| Compound | Symmetry | Functional | Remark | Result |
|---|---|---|---|---|
| Sn2Cd2Se3Te | Pmmm, no. 47 | DFT-LDA | - | DOS within ~0.2 eV of EF 0.190 states/eV per atom |
| Ir3AuAlB7 | Pm, no. 6 | PET-OMat-S (machine-learned potential) | without LO-TO splitting | maximum zone-center phonon frequency (no LO-TO splitting) 725 cm^-1 |